Computed values

Calculations on an O atom (bonded to 3 In and 1 Zn; 3.64 Å from the defect) at an O vacancy (charge +2; the missing O was bonded to 1 In, 1 Ga and 1 Zn; nearest metals Ga at 2.1 Å, Zn at 2.1 Å, In at 2.2 Å, Ga at 3.1 Å and Ga at 3.3 Å) in amorphous 3:2:1 indium-gallium-zinc oxide with LAK on r²SCAN geometries (remark: such values missed their lab check; a learned potential made the glass) yield a NQCC C_Q for ¹⁷O of 2.32 MHz.
With rev-vdW-DF2, we obtain for O at a subsurface interstitial site of Si-terminated ZrSi2(021) (axes c < a < b, the most weakly bound atom of an adsorbed layer of 9.8 O atoms/nm² (6 per cell), with the others left on the surface, most stable site up to 2.58 Å deep) (remark: metastable, as a structure with a displaced host atom lies lower) a z(O) − z(top atoms of clean surface) of -0.74 Å, a nearest O–Si separation of 1.77 Å, a nearest O–Zr separation of 2.15 Å, a nearest-neighbor O–O distance between this atom and the rest of the layer of 2.60 Å and a partial charge on O from Bader analysis of -1.55 e.
With PBEsol ΔSCF on r²SCAN+rVV10 geometries, we obtain for a C atom (in C8H24GeO2SbSi2; bonded to 3 H and O; one of 2 alike) of the adsorbed product of the step O-Ge(OMe)3* + Sb(SiMe3)3 → O-Ge(OMe)2(Sb(SiMe3)2)* + SiMe3(OMe) (earlier: Ge(OMe)4 binds at O-H and loses OMe as MeOH) on α-cristobalite SiO2(101) slab with single (Q3) silanols at a coverage of 4.9 nm⁻² (coverage 0.61 per nm²) (remark: its lab check passed, but had no case like this; the product may have lower forms; less sure, as electrons probably drifted into a level that the hole pulls down) a C 1s core-level binding energy (CLBE, from the surface's pre-adsorption vacuum level, aligned to one measured peak) of 291.83 eV.
Calculations on S on O's site next to a vacancy of O in β-Ga2O3 [C2/m] (on the O site with 3 Ga neighbours at a mean 1.91 Å and the O site with 3 Ga neighbours at a mean 1.91 Å, net spin 1 μB at charge +1 and 0 μB at charge 0, in a metastable form at charge 0) with HISS (remark: one charge is never the lowest (negative U); one vibration describes it poorly; the host also self-traps holes; such values missed their lab check) yield a photoluminescence linewidth at 0 K for recombination of a valence-band hole with the defect in charge state 0 of 0.51 eV.
With DD-PBE0 on HSE06 geometries, we obtain for a N antisite on the O site adjacent to an O antisite on the N site in sinoite (Si2N2O) (charge +1, spin 1/2, about C1 symmetry, nucleus: N with 3 Si at 1.72 Å, 2.68 Å from the atom with the most spin) an a_iso(¹⁴N) of 8.18 MHz, a nitrogen-14 anisotropic hyperfine parameter (A∥ − a)/2 of 2.98 MHz, a ¹⁴N nuclear quadrupole coupling constant of -1.96 MHz and a local spin population from Voronoi analysis of 0.051 electrons.
Calculations on a Ga vacancy near the Al2SiO5/GaN(0001) interface (4.1 Å into the GaN from interface 2, the N face, (000-1), of GaN against Al2SiO5, at a site bonded to 4 N) with r²SCAN (remark: one site in one model; a metastable level in HSE06; the same calculation in HSE06 missed its lab check) yield a thermodynamic charge transition level ε(+1/0) referenced to the GaN valence band maximum of 0.49 eV.
With RPBE//rev-vdW-DF2, we obtain for the reaction SiH2Cl2* → SiH2Cl* + Cl* on Co/Si-terminated CoSi(100) precovered with 1.3 iPr-amd per nm² (1.56 nm² cell, iPr-amd: N,N'-diisopropylacetamidinate) (remark: the barrier may be too high, as the path starts above the reactants' lowest state) a reverse barrier height, E_b,rev, from products at infinite separation on the surface of 1.08 eV and a TS energy vs. gas-phase reactant of 0.44 eV.
With PBEsol on r²SCAN+rVV10 geometries, we obtain for a free-standing (110) slab of tetragonal (P42/nmc) HfO2 with 8 cation layers (indexed on a 3.6 × 3.6 × 5.2 Å cell, bare) (remark: not checked against measurements; it may have no barrier to the lower form; only metastable) a magnitude of the vacuum-level step across the film of 0.06 eV.
With HSE06 on r²SCAN geometries, we obtain for an O atom (bonded to 3 Zn at 1.90 to 1.95 Å) in Ga-Zn-O in the amorphous phase (Ga:Zn at. ratio 1:1) (defect-free, quenched sample 5) (remark: such values missed their lab check; a learned potential made the glass) a NQCC C_Q for ¹⁷O of 2.69 MHz.
Calculations on a Pb-for-In substitution in GaInZnO4 [R3m] (ordered model, charge +1, no free-carrier scattering, 1e20 defects/cm³, averaged over directions) with r²SCAN + T-matrix and Boltzmann transport (remark: this method missed its lab check on dopants that give free carriers; the defect's scattering is probably a little low; the real, disordered material conducts heat much less well) yield a κ_lat(200 K) of 34.5 W/(m K), a κ_lat(400 K) of 15.3 W/(m K) and a κ_lat(600 K) of 9.77 W/(m K).
Calculations on As on Ga's site near the interface of Al2O3 on As-terminated GaAs(001) (5.2 Å into the GaAs from interface 2, the lower As-terminated (001) face of GaAs against Al2O3, at a site bonded to 4 As) with HSE (remark: one site in one model; this method missed its lab check) yield a vertical trap level above E_V of GaAs, charge state +2 → +1 of 0.51 eV, a Franck-Condon shift in the final state of the +2 → +1 charge transition of 0.19 eV, a vertical trap level above E_V of GaAs, charge state +1 → +2 of 0.13 eV, a Franck-Condon shift in the final state of the +1 → +2 charge transition of 0.19 eV and a ΔQ = (Σ m_i ΔR_i²)^½ between charge states +2 and +1 of 2.3 amu^½ Å.
Calculations on 1,3-cyclohexadiene on the Rh(111) surface with 3.0 CH2CHCH2/nm² preadsorbed (1.01 nm² cell, chd: 1,3-cyclohexadiene) with rev-vdW-DF2 (remark: this method missed its lab check on clean surfaces; the layer rearranges into a higher form than its reference, and a lower one may exist) yield an E_ad (negative = bound) of -1.28 eV and a ΔΔE_ads vs. clean surface (positive = weaker binding) of 1.12 eV.
Calculations on the 99 O atoms in amorphous In-Ga-Zn oxide (In:Ga:Zn = 1:2:1) (defect-free, quenched sample 6) with r²SCAN (remark: not checked against measurements; a learned potential made the glass) yield an initial-state contribution to the oxygen 1s binding-energy shift, averaged over the 23 sites bonded to 1 indium and 2 gallium atoms and referenced to the average of all oxygen sites of -0.01 eV, a mean initial-state ΔE_B(O 1s) of the 7 atoms bonded to 1 In, 2 Ga and 1 Zn (vs. mean of all O) of 0.34 eV, a mean initial-state ΔE_B(O 1s) of the 16 atoms bonded to 1 In, 1 Ga and 1 Zn (vs. mean of all O) of -0.18 eV and a mean initial-state ΔE_B(O 1s) of the 5 atoms bonded to 1 In, 1 Ga and 2 Zn (vs. mean of all O) of 0.32 eV.
Calculations on gaseous MnCp(CO)2(PH3)⁺ (doublet, cation of: dicarbonyl(cyclopentadienyl)(phosphine)manganese) with ωB97X-D3(BJ) yield a ZPVE of 3.579 eV.
Calculations on Ir(CH2CHCH2)3* → Ir(CH2CHCH2)2(CH2CHCH)* + H* on Ir(211) precovered with 2.2 CH2CHCH2/nm² (1.82 nm² cell) with optB88-vdW//rev-vdW-DF2 (remark: the same calculation in rev-vdW-DF2 missed its lab check on clean surfaces' barriers) yield a reaction barrier measured from the adsorbed reactant of 0.24 eV, a TS energy vs. gas-phase reactant of -2.24 eV and a transition-state destabilization relative to the clean surface, both energies referenced to the gas (positive = less stable) of 2.91 eV.
With optB88-vdW//rev-vdW-DF2, we obtain for the reaction AlH(N(CH3)2)2* → AlH(N(CH3)2)* + N(CH3)2* on Al-terminated D023-ZrAl3(110) (remark: this method puts whole depositions too far uphill) a ΔE_rxn (species adsorbed separately) of -0.06 eV.